{"compound": "Al2V2O7", "space_group": "No. 15", "system": "neutral Vac_V, supercell size: 44 atoms", "method": "DFT (r2SCAN)", "calculated max. energy gap near EF [eV]": 1.127, "calculated HOMO-LUMO energy gap ΔEHL [eV]": 0.000}
{"compound": "SrNi4O8", "space_group": "No. 166", "system": "Sn_Ni (site 1 of 2), 1 out of 8", "method": "DFT (PBEsol)", "unit-cell edge length a [Å]": 5.792, "c [Å]": 17.59, "mean distance between the dopant and its 6 nearest neighbours [Å]": 2.044, "lattice volume change on a per-atom basis [%]": 3.967}
{"compound": "HgP2", "space_group": "No. 33", "method": "DFT (PBEsol)", "mean atomic volume [Å^3/atom]": 22.5}
{"compound": "(110)-oriented Fe5Pt2PdNi2 surface", "space_group": "No. 47", "system": "8.5 Å thin film", "method": "hybrid DFT (HSE06)", "calculated band-gap energy [eV]": 0.00}
{"compound": "AlB2-type YSi2", "system": "Li_Si, 1 out of 16", "method": "DFT (r2SCAN)", "energy of substitution [eV]": -1.13}
{"compound": "V2RhGa", "space_group": "No. 139", "method": "hybrid DFT (HSE06)", "density of states within about 0.2 eV of the Fermi energy [states/eV per atom]": 0.336}
{"compound": "CaPb2SnS4", "space_group": "P2/m", "method": "DFT (r2SCAN)", "reciprocal of the direction-averaged inverse hole effective mass [mₑ]": 0.090, "G_VRH [GPa]": 33.17, "isotropic Young's modulus in the Voigt–Reuss–Hill (VRH) scheme [GPa]": 83.73, "Poisson's ratio νH in the Hill approximation": 0.262, "longitudinal wave velocity of the polycrystalline aggregate [km/s]": 4.234, "polycrystalline transverse sound velocity [km/s]": 2.405}
{"compound": "(11-20)-oriented Al2AsSb surface", "space_group": "No. 156", "system": "6.3 Å thin film", "method": "DFT (PBEsol)", "surface energy σ [J/m²]": 0.62}
{"compound": "CaAu5", "space_group": "No. 191", "method": "DFT (r2SCAN)", "unit-cell edge length a [Å]": 5.557, "c [Å]": 4.630}
{"compound": "(001)-oriented AgCuSb surface", "space_group": "No. 139", "system": "12.6 Å thin film", "method": "BEEF-vdW", "remark": "doubtful: it includes the strain energy of another functional's geometry", "surface energy σ [J/m²]": 0.43}
{"compound": "(010)-oriented CsAu2P surface", "space_group": "No. 63", "system": "7.2 Å thin film", "method": "DFT (r2SCAN)", "calculated minimum vertical band gap [eV]": 1.313}
{"compound": "(010)-oriented In5AsSb4 surface", "space_group": "No. 44", "system": "11.4 Å thin film", "method": "HISS", "calculated minimum vertical band gap [eV]": 1.255}
{"compound": "ScGe3", "space_group": "No. 63", "system": "neutral Ge_Sc, supercell size: 32 atoms", "method": "HISS", "density of states within about 0.4 eV of the Fermi energy [states/eV per atom]": 0.284}
{"compound": "CoPt", "system": "(10-10) surface slab, around 9 angstroms thick, outermost platinum swapped out for palladium", "method": "HSE03", "density of states within about 0.2 eV of the Fermi energy [states/eV per atom]": 0.415, "electron spin polarization in an energy window around EF [%]": -32.45, "largest on-site spin moment [Bohr magnetons]": 2.252}
{"compound": "(110)-oriented Rh4Ni surface", "space_group": "No. 87", "system": "12.5 Å thin film", "method": "hybrid DFT (HSE06)", "density of states within about 0.2 eV of the Fermi energy [states/eV per atom]": 1.015}
{"compound": "(100)-oriented Ba2Mg6In surface", "space_group": "No. 12", "system": "21.2 Å thin film", "method": "HISS", "remark": "doubtful", "density of states within about 0.2 eV of the Fermi energy [states/eV per atom]": 0.485}
{"compound": "HfTa3V8", "space_group": "No. 156", "method": "DFT (r2SCAN)", "E_form [eV per atom]": -0.09}
{"compound": "(100)-oriented Hf2ZnSi surface", "space_group": "No. 11", "system": "9.9 Å thin film", "method": "hybrid DFT (HSE06)", "work function Φ [eV]": 4.39}
{"compound": "(100)-oriented RuSn2 surface", "space_group": "No. 140", "system": "9.5 Å thin film", "method": "DFT (PBEsol)", "density of states within about 0.2 eV of the Fermi energy [states/eV per atom]": 0.767}
{"compound": "GeS2", "space_group": "No. 137", "system": "C_S, 1 out of 16", "method": "PET-OMat-S (machine-learned potential)", "remark": "doubtful: it includes the strain energy of another functional's geometry", "energy of substitution [eV]": 4.60}
{"compound": "(110)-oriented SrPt2In3 surface", "space_group": "No. 63", "system": "20.2 Å thin film", "method": "DFT (r2SCAN)", "surface energy σ [J/m²]": 0.84}
{"compound": "wurtzite MgSe", "system": "Ca_Mg, 1 out of 18", "method": "rVV10", "remark": "doubtful: it includes the strain energy of another functional's geometry", "energy of substitution [eV]": -0.83}
{"compound": "Ca2MoWO8", "space_group": "No. 13", "method": "DFT (PBEsol)", "E_form [eV per atom]": -2.66}
{"compound": "Be4Si4SbNAs6", "space_group": "No. 1", "method": "PET-OMat-S (machine-learned potential)", "mean atomic volume [Å^3/atom]": 18.3}
{"compound": "(11-20)-oriented V3CoNi2Si3 surface", "space_group": "No. 156", "system": "7.4 Å thin film", "method": "DFT (r2SCAN)", "surface energy σ [J/m²]": 1.83}
{"compound": "Cs2GeSe4", "space_group": "No. 2", "system": "neutral V_Cs (site 2 of 2), supercell size: 28 atoms", "method": "DFT (r2SCAN)", "calculated max. energy gap near EF [eV]": 2.092, "calculated HOMO-LUMO energy gap ΔEHL [eV]": 0.000}
{"compound": "Pd5SnSe2", "system": "Mn_Pd (10-fold site) in a sheet, 1 out of 20", "method": "DFT (r2SCAN)", "remark": "doubtful: the moment doesn't fit the electron count, so bands are partly filled on this k-mesh", "net μ_spin per cell [Bohr magnetons]": 4.108, "largest on-site spin moment [Bohr magnetons]": 4.005}
{"compound": "ZrIn2Al", "space_group": "No. 139", "method": "DFT (LDA)", "density of states within about 0.2 eV of the Fermi energy [states/eV per atom]": 0.349, "Fermi-surface average of vF [10⁵ m/s]": 6.265}
{"compound": "LaYMn4Si4", "space_group": "No. 123", "system": "vanadium-for-Mn substitution, 1 out of 12", "method": "DFT (r2SCAN)", "remark": "doubtful: the cells may be in different spin or electronic states, so their differences needn't come from the stated change", "unit-cell edge length a [Å]": 4.096, "c [Å]": 10.66, "mean distance between the dopant and its 4 nearest neighbours [Å]": 2.532, "lattice volume change on a per-atom basis [%]": 7.567}
{"compound": "La5AuSn2", "space_group": "No. 55", "system": "Sb_Sn, 25% Sb substitution", "method": "hybrid DFT (HSE06)", "density of states within about 0.4 eV of the Fermi energy [states/eV per atom]": 0.771}
{"compound": "(001)-oriented Li2Ta3N5 surface", "space_group": "No. 12", "system": "9.6 Å thin film", "method": "DFT (r2SCAN)", "work function Φ [eV]": 3.04}
{"compound": "Bi3TaO7", "space_group": "No. 20", "system": "neutral V_Ta, supercell size: 44 atoms", "method": "DFT (r2SCAN)", "mean outward relaxation of the nearest neighbours around the defect [Å]": 0.460, "displacement d_max of the most displaced host atom [Å]": 0.771}